Computed values

formula	space group	method	volume [Å³/atom]
TaHfC2	P-6m2	LAK	11.9